Simulation summary

monoclinic ZrTiSe₃Te (space group Cm) (at 3 GPa) was studied in rev-vdW-DF2, where its N(E) within ~0.2 eV of EF equals 0.276 states/eV per atom.

Within DFT (r2SCAN), trigonal Hf₂Zr₃N₄ (space group P-3m1) (remark: doubtful) is found to have a N(E) within ~0.2 eV of EF of 0.382 states/eV per atom.

trigonal Na₂SrSe₂ (space group P-3m1) (under biaxial strain of +2% in the (11-20) plane) was studied in DFT (PBEsol), where its average electron effective mass equals 0.21 m₀.

Within PET-OMAD-S (machine-learned potential), Ag3Ru4 (space group R-3m) is found to have an incompressibility of 185 GPa.

Within PBEsol+D3, orthorhombic BiNS₂F₆ (space group Cmmm) (remark: doubtful) is found to have an orientationally averaged effective hole mass (harmonic average) of 5.087 m₀.

Within DFT (r2SCAN), cubic Nb₆PdPt (space group Pm-3) is found to have a V/N of 17 Å³/atom.

Within SevenNet-l3i5 (machine-learned potential), trigonal Ni₂Pd₄Cu₃In₃ (space group P3m1) (remark: without LO-TO splitting) is found to have a highest Γ-point phonon frequency of 207 cm^-1.

monoclinic W₃AgO₈ (space group C2/m) was studied in AM05, where its V/N equals 25 Å³/atom.

rhombohedral Ba₃Y₄O₉ (space group R3) (under biaxial strain of -1% in the (10-10) plane) was studied in DFT (PBEsol), where its average electron effective mass equals 0.54 m₀.

Within BEEF-vdW, tetragonal Mg₃Cd₂ZnS₆ (space group P-4m2) is found to have a lowest optical phonon frequency at Γ (imaginary shown as negative) of 41.10 cm^-1.

Within HSE06+D3(BJ), rhombohedral C₄Cl₃CoO₄Ge (space group R3) is found to have a V/N of 20 Å³/atom.

Within hybrid DFT (HSE06), orthorhombic MgInH₅ (space group Immm) is found to have a theoretical band-gap energy of 2.1 eV.

Within r2SCAN+rVV10, trigonal Sn₂PtTe₆ (space group P-3m1) (under biaxial strain of -2.4% in the (10-10) plane) is found to have a N(E) within ~0.2 eV of EF of 0.355 states/eV per atom and a mean in-plane stress (negative in compression) of -1.473 GPa.

Within r2SCAN-L, tetragonal CaNiO₂ (space group P4/mmm) (at 12 GPa) is found to have an average Fermi velocity of 2.216 10⁵ m/s and a largest local magnetic moment (spin contribution) of 0.145 Bohr magnetons.

hexagonal MnNi₇ (space group P-6m2) was studied in MACE-MPA-0 (machine-learned potential), where its GH equals 81.34 GPa, its Young's modulus (Voigt–Reuss–Hill average) equals 213.2 GPa, its elastic stiffness c11 equals 314.3 GPa, its elastic stiffness c12 equals 148.3 GPa, its elastic stiffness c13 equals 105.9 GPa and its elastic stiffness c33 equals 340.6 GPa.

Within rev-vdW-DF2, monoclinic C₂As₂F₁₂N₂Te₄ (space group P2₁/c) (at 4 GPa) (remark: doubtful) is found to have an orientationally averaged effective hole mass (harmonic average) of 1.935 m₀.